{"formula": "amorphous InGaZnO4 of low density (5.53 g/cm³)", "case": "O atom (bonded to 2 In and 2 Zn at 1.92 to 2.21 Å), defect-free, quenched sample 7", "xc": "HSE06 on r2SCAN geometries", "remark": "such values missed their lab check; a learned potential made the glass", "electric quadrupole coupling constant C_Q of the O-17 nucleus [MHz]": -1.01}